First-principles data

## tetragonal GeO2, Ru dopant on a Ge site, charge +1, spin 3/2, about D2h symmetry, nucleus: Ge with 6 O at 1.87 to 1.95 Å, 3.48 Å from the atom with the most spin, mean of 4 alike
HSE06 results
remark: the isotropic part lacks core polarization
smallest-magnitude principal value of the ⁷³Ge hyperfine tensor: -0.36 MHz
intermediate-magnitude principal value of the ⁷³Ge hyperfine tensor: -0.38 MHz
⁷³Ge A-tensor eigenvalue of largest magnitude: -0.72 MHz

## Ge, substitutional Hg dopant, at the measured lattice, charge 0, spin 1, about C3v symmetry, nucleus: Ge with 3 Ge at 2.43 Å and 1 Hg at 2.50 Å, 2.5 Å from the atom with the most spin
HSE06 results
remark: the ground state is unsure; probably depends on the cell's size; sensitive to the k-mesh; rough, as it's sensitive to the k-mesh; the isotropic part lacks core polarization
smallest-magnitude principal value of the ⁷³Ge hyperfine tensor: 5.55 MHz
intermediate-magnitude principal value of the ⁷³Ge hyperfine tensor: 5.55 MHz
⁷³Ge A-tensor eigenvalue of largest magnitude: 6.28 MHz